monoclinic HfO$_{2}$, nearest-neighbor V$_{O}$–In$_{Hf}$ pair, O site type: 3 × Hf at mean 2.08 Å, spin polarization 1 μB at q = 0 and 0 μB at q = -1
functional: DD-r2SCAN
remark: one charge is never the lowest (negative U); such values missed their lab check
relaxation energy (charge 0, from the geometry of charge -1): 1.53 eV
relaxation energy (charge -1, from the geometry of charge 0): 1.54 eV